Computed values

With DD-RSH-CAM, we obtain for interstitial Fe in β-Ga2O3 (space group C2/m) (remark: a lower state may be missing; this method missed its lab check on levels) a ZPL energy for hole capture by the +2 charge state of 3.57 eV, a Franck–Condon relaxation energy on hole trapping by the +2 charge state of 1.65 eV, an emission peak energy for radiative hole capture in charge state +2 of 1.92 eV and a PL FWHM (300 K, hole capture, initial charge +2) of 0.81 eV.
Calculations on Zn replacing Y (Zn_Y) in YAG (Y3Al5O12) with DD-RSH-CAM (remark: a lower state may be missing; this method missed its lab check on levels) yield a zero-phonon line for electron capture in charge state 0 of 5.53 eV, a Franck–Condon shift for electron capture at charge 0 of 1.46 eV, a mean phonon energy ħω for electron capture at q = 0 of 68 meV, a classical barrier height E_b for radiationless electron capture at defect charge 0 of 2.83 eV, a luminescence peak if a centre of charge 0 captures an electron radiatively of 4.07 eV and an emission bandwidth at room temperature for electron capture by a center of charge 0 of 0.80 eV.
Calculations on C in an interstitial position (C_i) in monoclinic As2Se3 (space group P2_1/c) with r2SCAN+rVV10 with HSE06 band edges (remark: a lower state may be missing) yield a ZPL energy for hole capture by the -1 charge state of 1.12 eV, a Franck–Condon relaxation energy on hole trapping by the -1 charge state of 0.32 eV and a PL FWHM (300 K, hole capture, initial charge -1) of 0.32 eV.
With DD-RSH-CAM, we obtain for a substitutional Re dopant (Re_C) in cubic diamond (C) (remark: not converged with the cell's size) a ZPL energy for hole capture by the -1 charge state of 3.32 eV, a Franck–Condon relaxation energy on hole trapping by the -1 charge state of 0.04 eV, an emission peak energy for radiative hole capture in charge state -1 of 3.28 eV and a PL FWHM (300 K, hole capture, initial charge -1) of 0.11 eV.
With r2SCAN with HSE06 band edges, we obtain for As on Zr's site in monoclinic ZrO2 (space group P21/c) (remark: this method missed its lab check on levels) a ZPL energy for hole capture by the 0 charge state of 2.71 eV, a Franck–Condon relaxation energy on hole trapping by the 0 charge state of 1.71 eV, a mean phonon energy ħω for hole capture at q = 0 of 40 meV, a lower bound on the HR factor for hole capture at charge 0 of 42.7, a classical barrier height E_b for nonradiative h⁺ capture at q = 0 of 0.15 eV and a PL FWHM (300 K, hole capture, initial charge 0) of 0.76 eV.
Calculations on interstitial Mo in rutile SnO2 (space group P42/mnm) with r2SCAN with HSE06 band edges (remark: a lower state may be missing; an unsure finite-size correction; a charge may not be stable; the guest may have taken a host atom's site) yield a zero-phonon line for electron capture in charge state +4 of 1.45 eV and a Franck–Condon shift for electron capture at charge +4 of 0.99 eV.
With HSE06, we obtain for W on Ti's site in tetragonal PbTiO3 (space group P4mm) (remark: a less sure level) a ZPL energy for hole capture by the +1 charge state of 2.33 eV, a Franck–Condon relaxation energy on hole trapping by the +1 charge state of 0.84 eV, a mean phonon energy ħω for hole capture at q = +1 of 87 meV, a lower bound on the HR factor for hole capture at charge +1 of 9.7, a classical barrier height E_b for nonradiative h⁺ capture at q = +1 of 0.67 eV and an emission peak energy for radiative hole capture in charge state +1 of 1.50 eV.
Calculations on H on Se's site in γ-InSe (space group R3m) (on the 3a site with 3 In neighbours at a mean 2.65 Å) with r2SCAN+rVV10 with HSE06 band edges (remark: this method missed its lab check on levels) yield a ZPL energy for hole capture by the -1 charge state of 0.67 eV, a Franck–Condon relaxation energy on hole trapping by the -1 charge state of 0.32 eV, a mean phonon energy ħω for hole capture at q = -1 of 29 meV, a classical barrier height E_b for nonradiative h⁺ capture at q = -1 of 0.09 eV and a PL FWHM (300 K, hole capture, initial charge -1) of 0.32 eV.
Calculations on Mo in an interstitial position (Mo_i) in cubic ordered In0.75Al0.25As (space group P-43m) (atomically ordered alloy) with DD-RSH-CAM (remark: a lower state may be missing; a charge may not be stable; this method missed its lab check on levels) yield a zero-phonon line for electron capture in charge state +3 of 0.91 eV, a Franck–Condon shift for electron capture at charge +3 of 0.15 eV, a mean phonon energy ħω for electron capture at q = +3 of 27 meV, a lower bound on the Huang–Rhys factor S for electron capture in charge state +3 of 5.8, a classical barrier height E_b for radiationless electron capture at defect charge +3 of 0.93 eV and a luminescence peak if a centre of charge +3 captures an electron radiatively of 0.76 eV.
With DD-RSH-CAM, we obtain for Ru replacing Ti (Ru_Ti) in cubic SrTiO3 (space group Pm-3m) a ZPL energy for hole capture by the 0 charge state of 2.35 eV, a Franck–Condon relaxation energy on hole trapping by the 0 charge state of 0.94 eV, a mean phonon energy ħω for hole capture at q = 0 of 87 meV, a lower bound on the HR factor for hole capture at charge 0 of 10.9, a classical barrier height E_b for nonradiative h⁺ capture at q = 0 of 0.52 eV and an emission peak energy for radiative hole capture in charge state 0 of 1.40 eV.
Calculations on Ru replacing Li (Ru_Li) in ferroelectric LiTaO3 (space group R3c) with HSE06 yield a zero-phonon line for electron capture in charge state +3 of 3.01 eV, a Franck–Condon shift for electron capture at charge +3 of 0.98 eV, a mean phonon energy ħω for electron capture at q = +3 of 76 meV, a lower bound on the Huang–Rhys factor S for electron capture in charge state +3 of 12.8, a classical barrier height E_b for radiationless electron capture at defect charge +3 of 1.04 eV and a luminescence peak if a centre of charge +3 captures an electron radiatively of 2.03 eV.
With DD-RSH-CAM, we obtain for Mn in an interstitial position (Mn_i) in hexagonal BN (remark: a lower state may be missing; this method missed its lab check on levels) a ZPL energy for hole capture by the +1 charge state of 3.44 eV, a Franck–Condon relaxation energy on hole trapping by the +1 charge state of 0.55 eV, a mean phonon energy ħω for hole capture at q = +1 of 119 meV, a lower bound on the HR factor for hole capture at charge +1 of 4.6, a classical barrier height E_b for nonradiative h⁺ capture at q = +1 of 3.81 eV and an emission peak energy for radiative hole capture in charge state +1 of 2.89 eV.
With r2SCAN+rVV10 with HSE06 band edges, we obtain for Si replacing Se (Si_Se) in orthorhombic GeAsSe (space group Pnna) a zero-phonon line for electron capture in charge state +2 of 1.56 eV, a Franck–Condon shift for electron capture at charge +2 of 0.64 eV and an emission bandwidth at room temperature for electron capture by a center of charge +2 of 0.43 eV.
Calculations on Mo in an interstitial position (Mo_i) in monoclinic ordered Ga0.125Al0.875N (space group Cm) (atomically ordered alloy) with HSE06 (remark: a lower state may be missing; this method missed its lab check on levels) yield a ZPL energy for hole capture by the +1 charge state of 2.66 eV, a Franck–Condon relaxation energy on hole trapping by the +1 charge state of 0.64 eV, a mean phonon energy ħω for hole capture at q = +1 of 86 meV, a lower bound on the HR factor for hole capture at charge +1 of 7.4, a classical barrier height E_b for nonradiative h⁺ capture at q = +1 of 1.60 eV and an emission peak energy for radiative hole capture in charge state +1 of 2.02 eV.
With r2SCAN with HSE06 band edges, we obtain for Ru replacing Cd (Ru_Cd) in hawleyite (CdS) a zero-phonon line for electron capture in charge state +2 of 1.26 eV, a Franck–Condon shift for electron capture at charge +2 of 0.29 eV, a mean phonon energy ħω for electron capture at q = +2 of 42 meV, a lower bound on the Huang–Rhys factor S for electron capture in charge state +2 of 6.8, a classical barrier height E_b for radiationless electron capture at defect charge +2 of 0.84 eV and an emission bandwidth at room temperature for electron capture by a center of charge +2 of 0.32 eV.
With r2SCAN with HSE06 band edges, we obtain for N replacing F (N_F) in rhombohedral YOF (space group R-3m) a zero-phonon line for electron capture in charge state -1 of 3.38 eV, a Franck–Condon shift for electron capture at charge -1 of 1.23 eV, a mean phonon energy ħω for electron capture at q = -1 of 50 meV, a lower bound on the Huang–Rhys factor S for electron capture in charge state -1 of 24.6, a classical barrier height E_b for radiationless electron capture at defect charge -1 of 0.95 eV and an emission bandwidth at room temperature for electron capture by a center of charge -1 of 0.67 eV.
Calculations on Pd in an interstitial position (Pd_i) in rutile TiO2 (space group P4_2/mnm) with DD-RSH-CAM (remark: a lower state may be missing; this method missed its lab check on levels) yield a ZPL energy for hole capture by the +3 charge state of 2.08 eV, a Franck–Condon relaxation energy on hole trapping by the +3 charge state of 1.27 eV, a mean phonon energy ħω for hole capture at q = +3 of 68 meV, a lower bound on the HR factor for hole capture at charge +3 of 18.7, a classical barrier height E_b for nonradiative h⁺ capture at q = +3 of 0.13 eV and an emission peak energy for radiative hole capture in charge state +3 of 0.81 eV.
Calculations on K on Si's site in 4H-SiC (space group P63mc) (on the 2a site with 4 C neighbours at a mean 1.88 Å) with r2SCAN with HSE06 band edges yield a ZPL energy for hole capture by the -1 charge state of 1.81 eV, a Franck–Condon relaxation energy on hole trapping by the -1 charge state of 0.21 eV, a mean phonon energy ħω for hole capture at q = -1 of 79 meV, a lower bound on the HR factor for hole capture at charge -1 of 2.7, a classical barrier height E_b for nonradiative h⁺ capture at q = -1 of 3.02 eV and a PL FWHM (300 K, hole capture, initial charge -1) of 0.32 eV.
With HSE06, we obtain for Cd on Al's site in wurtzite AlN (space group P63mc) (remark: not checked against measurements) a zero-phonon line for electron capture in charge state 0 of 4.62 eV, a Franck–Condon shift for electron capture at charge 0 of 0.61 eV, a mean phonon energy ħω for electron capture at q = 0 of 77 meV, a lower bound on the Huang–Rhys factor S for electron capture in charge state 0 of 7.9, a classical barrier height E_b for radiationless electron capture at defect charge 0 of 6.63 eV and a luminescence peak if a centre of charge 0 captures an electron radiatively of 4.01 eV.
Calculations on F replacing Se (F_Se) in 2H-MoSe2 with HSE06 (remark: this method missed its lab check on levels) yield a zero-phonon line for electron capture in charge state +1 of 0.83 eV, a Franck–Condon shift for electron capture at charge +1 of 0.34 eV, a mean phonon energy ħω for electron capture at q = +1 of 15 meV, a lower bound on the Huang–Rhys factor S for electron capture in charge state +1 of 22.4, a classical barrier height E_b for radiationless electron capture at defect charge +1 of 0.17 eV and a luminescence peak if a centre of charge +1 captures an electron radiatively of 0.49 eV.
Calculations on As replacing Mo (As_Mo) in 2H-MoTe2 with DD-RSH-CAM (remark: this method missed its lab check on levels) yield a ZPL energy for hole capture by the -1 charge state of 0.64 eV, a Franck–Condon relaxation energy on hole trapping by the -1 charge state of 0.08 eV, an emission peak energy for radiative hole capture in charge state -1 of 0.56 eV and a PL FWHM (300 K, hole capture, initial charge -1) of 0.15 eV.
With r2SCAN with HSE06 band edges + a polaron self-interaction correction, we obtain for H replacing O (H_O) in triclinic ordered Hf0.5Zr0.5O2 (space group P-1) (ordered alloy, host site 2i (neighbors: 1 × Hf, 2 × Zr, 1 × O, ⟨d⟩ = 2.20 Å)) (remark: the carriers may be the host's own; a charge may not be stable; this method missed its lab check on levels) a ZPL energy for hole capture by the 0 charge state of 4.78 eV, a Franck–Condon relaxation energy on hole trapping by the 0 charge state of 0.74 eV, a mean phonon energy ħω for hole capture at q = 0 of 74 meV, a lower bound on the HR factor for hole capture at charge 0 of 9.9, a classical barrier height E_b for nonradiative h⁺ capture at q = 0 of 5.57 eV and a PL FWHM (300 K, hole capture, initial charge 0) of 0.58 eV.
Calculations on Ba replacing Hf (Ba_Hf) in baddeleyite-type HfO2 with DD-RSH-CAM yield a zero-phonon line for electron capture in charge state -1 of 4.49 eV, a Franck–Condon shift for electron capture at charge -1 of 1.64 eV, a mean phonon energy ħω for electron capture at q = -1 of 69 meV, a lower bound on the Huang–Rhys factor S for electron capture in charge state -1 of 23.6, a classical barrier height E_b for radiationless electron capture at defect charge -1 of 1.25 eV and a luminescence peak if a centre of charge -1 captures an electron radiatively of 2.86 eV.
Calculations on Cr in an interstitial position (Cr_i) in ferroelectric LiNbO3 with HSE06 (remark: a lower state may be missing; the guest may have taken a host atom's site; this method missed its lab check on levels) yield a zero-phonon line for electron capture in charge state +4 of 3.75 eV, a Franck–Condon shift for electron capture at charge +4 of 1.12 eV, a mean phonon energy ħω for electron capture at q = +4 of 76 meV, a lower bound on the Huang–Rhys factor S for electron capture in charge state +4 of 14.8, a classical barrier height E_b for radiationless electron capture at defect charge +4 of 1.53 eV and a luminescence peak if a centre of charge +4 captures an electron radiatively of 2.62 eV.